Calculated properties

Slack's formula on r²SCAN's elastic constants predicts that CoP2 in P21/c has a lattice thermal conductivity at 300 K from the Slack model of 46.8 W m-1 K-1.
r2SCAN meta-GGA gives Rh5NiVHf in P4/mmm a V/N of 13.8 Å³ per atom.
r²SCAN, from the optical spectrum gives BiSrAs in P2_1/m a plasma frequency of the Drude term of 3.56 eV.
r2SCAN meta-GGA gives Cu2Ti4C2N in P-3m1 a V/N of 11.5 Å³ per atom.
r2SCAN meta-GGA gives bismuth tellurobromide in Pnma an ε_inf of 10.83.
r2SCAN meta-GGA predicts that sodium sulphate in P-3m1 has an ε_inf of 2.26.
HSE06+D3 predicts that MoTeS in P6_3mc has a calculated minimum vertical gap between the valence and conduction bands of 1.85 eV, a density of 7.29 g cm⁻³ and an energy relative to competing phases of 48 meV per atom.
r2SCAN meta-GGA gives Y2CoCH2 in Immm a formation energy from the elements of -0.62 eV atom⁻¹.
r2SCAN meta-GGA predicts that Mg2TaN3 in Immm (remark: without LO-TO splitting) has an ω_max(Γ) of 693 cm^-1.
r2SCAN meta-GGA predicts that Pt2YbSr2 in P-3m1 has a net magnetization of 0.00 μ_B/atom.
HSE06 hybrid DFT predicts that PbRb2GeBr6 in Pc has a calculated minimum vertical gap between the valence and conduction bands of 2.48 eV.
Experimentally, ScN (Fm-3m) has a smallest direct gap of 2.1 eV (rock-salt). HSE06 hybrid DFT gives rock-salt scandium nitride in Fm-3m a calculated minimum vertical gap between the valence and conduction bands of 2.00 eV.
r2SCAN meta-GGA gives Zn2Ba3As2O2 in C2/m a calculated minimum vertical gap between the valence and conduction bands of 1.01 eV.
r2SCAN meta-GGA gives Pt4BaGe12 in Im-3 a V/N of 19.5 Å³ per atom.
r2SCAN meta-GGA predicts that Ce2GeO2 in I4/mmm has a V/N of 19.5 Å³ per atom.
HSE06 hybrid DFT gives Hg2SnSe4 in I-4 a calculated band gap of 0.88 eV.
r²SCAN+rVV10 gives Pb3IF5 in P4/nmm a V/N of 20.1 Å³ per atom.
r2SCAN meta-GGA predicts that RhRu2TcB6 in P3m1 has a net magnetization of 0.00 μ_B/atom.
r2SCAN meta-GGA gives GaMgLi2 in F-43m a spin polarization P of the electric current (P < 0 for minority spin) of 0.0 %, a lowest intraband plasma frequency over all polarization directions of 6.49 eV, a largest plasma energy ħω_p along any direction of 6.49 eV, a bulk resistivity times mean free path, ρ0λ of 11.9 10⁻¹⁶ Ω m², a ρ0λ along the optimal transport axis of 11.9 10⁻¹⁶ Ω m² and a (ρλ)_max (worst axis) of 11.9 10⁻¹⁶ Ω m².
r²SCAN+rVV10 gives Al4ZrC4 in P-3m1 a width of the photon-energy range with indefinite permittivity of 0.00 eV and a −ε′/ε″ (633 nm) of 0.00.
r2SCAN meta-GGA gives Pd4MnLu3 in Im-3m a highest magnetic moment on any atom of 4.28 μB, a magnetization of 0.00 T, an absolute DOS spin polarization at EF of 0.0 % and a min(E_non-FM) − EFM of -114.8 meV per magnetic atom.
r2SCAN meta-GGA gives AuAcSe2 in R-3m a formation energy from the elements of -1.23 eV atom⁻¹.
mBJ gives Cu2CeP2 in P-3m1 a band gap calculated with the modified Becke–Johnson potential of 0.36 eV.
r²SCAN+rVV10 gives Ti3Li2S6 in R-3 a net magnetization of 0.00 μ_B/atom.